DFT results

At the PBEsol + Kubo-Greenwood level, V randomly substituted for Al in RuAl [Pm-3m, no. 221] (mean over directions with stationary atoms, defect-to-lattice-site ratio 2.8:100, or 6% of the aluminum positions) shows a residual (zero-temperature) resistivity of 11.9 μΩ·cm and a residual resistivity per unit defect concentration of 4.2 μΩ cm per % of sites.

According to r2SCAN, Ti_Ir at the IrAl(110)/α-quartz SiO2(0001) coincidence interface with O-terminated SiO2 (solute coverage 1 atom per 1.27 nm², 10:6 coincidence cell, 0° rotation, SiO2 strained 1.4% and -0.6%) (remark: not checked against measurements; an idealized interface, with no sites tried inside the SiO2; the partner has distorted; the host has moments that may be an artifact; the conductor would break within itself first; the fracture surfaces are metastable; the bare oxygen-rich face may have a lower form) has an E_seg^FS, substitutional solute from bulk IrAl to the IrAl fracture surface (negative = bound) of -3.65 eV.

At the r2SCAN level, a self-supporting film (orientation (0001), thickness 0.22 nm) of TaSi2 [P6222, no. 180] (conduction along [10-10] at 300 K, thickness of 1 atomic plane) (remark: not checked against measurements; the relaxation wasn't fully converged; magnetic here, unlike the bulk, perhaps spuriously; the density wasn't fully converged) shows a ballistic Landauer conductance per unit width at μ − EF = -0.2 eV of 4.64 G₀/nm, a ballistic Landauer conductance per unit width at μ − EF = -0.1 eV of 4.61 G₀/nm, a ballistic Landauer conductance per unit width at μ − EF = +0.1 eV of 4.67 G₀/nm and a ballistic Landauer conductance per unit width at μ − EF = +0.2 eV of 4.35 G₀/nm.

According to PBEsol on HSE06 geometries, a regular C-C bond with added F (charge -1; 0.2 Å into the 4H-SiC from the interface at the Si face (0001) of 4H-SiC; nearest its centre are H at 0.7 Å, C at 0.9 Å and C at 1.7 Å) in a stack of model 4 of SiO2 on polar 4H-SiC surfaces (remark: atoms' shifts narrowly missed their lab check; one small model of the interface; the passivant doesn't stay bonded at the defect) has an initial-state O 1s binding energy shift due to the defect, for a single atom 4.8 Å from the defect centre of -1.22 eV.